DFT results

zinc-blende BeS [F-43m], Bi_Be, 6.25% Bi-doped | DD-r2SCANH | calculated maximum bandgap in the neighbourhood of the Fermi energy 2.538 eV | calculated energy gap between occupied and unoccupied states 0.000 eV; vs observed: undoped BeS (F-43m): band gap 5.5 eV